{"compound": "pristine Ru(0001)", "system": "surface Ru atom (bonded to 9 Ru, and to Cl of the adsorbate; level with the adsorbate-free surface's top heavy atom; one of 5 alike) beside the adsorbed product of the step TaCl5 → TaCl4* + Cl*, adsorbate coverage of 0.99 per nm²", "method": "PBEsol ΔSCF on r2SCAN+rVV10 geometries", "remark": "its lab check passed, but had no case like this; the product may have lower forms", "core-level Ru 3d5/2 binding energy (from the Fermi level, calibrated to one measured line) [eV]": 279.77, "core-level Ru 3d5/2 binding-energy shift (relative to the substrate's own line) [eV]": -0.22}
{"compound": "bare RuAl (110) substrate", "system": "surface Ru atom (bonded to 6 Al and 4 Ru, and to C and O of the adsorbate; 0.1 Å above the adsorbate-free surface's top heavy atom) beside intact adsorbed HCHO, adsorbate coverage of 1.00 per nm²", "method": "RPBE ΔSCF on r2SCAN+rVV10 geometries", "remark": "its lab check passed, but had no case like this; its calibration, in a metal, may not carry over", "core-level Ru 3d5/2 binding energy (from the Fermi level, calibrated to one measured line) [eV]": 278.99}